{"compound": "surface obtained by adding 7.9 Cl atoms per nm² to bare Cu(100)", "system": "recoil ejection of CuCl from the surface, outward-normal kick to the whole CuCl group incl. shared ligands, 8 Cu-Cu, 1 Cu-Cl and 3 Cl-Cu bonds to the surface, Cu 1.66 Å below the highest atom, 1.01 nm² cell, 0 K, single trajectory at 6.533 eV recoil", "method": "r²SCAN molecular dynamics", "Δz of CuCl at 15.45 fs [Å]": 0.54, "Δz of CuCl at 31.66 fs [Å]": 1.05, "Δz of CuCl at 48.14 fs [Å]": 1.53, "Δz of CuCl at 68.43 fs [Å]": 2.08, "Δz of CuCl at 85.9 fs [Å]": 2.53, "Δz of CuCl at 107.22 fs [Å]": 3.05}